Computed values

Sc2C (P-3m1) | MN15-L | reflectivity R(λ = 589 nm): 30.02 % | index of refraction at 589 nm: 2.661 | optical extinction coefficient at a wavelength of 589 nm: 1.344 | index of refraction at 193 nm: 2.010 | optical extinction coefficient at a wavelength of 193 nm: 1.403
MnAu$_{5}$ (Pmmn, No. 59), no spin | r2SCAN meta-GGA | reflectivity R(λ = 589 nm): 68.81 % | optical extinction coefficient at a wavelength of 589 nm: 4.790 | optical extinction coefficient at a wavelength of 193 nm: 1.628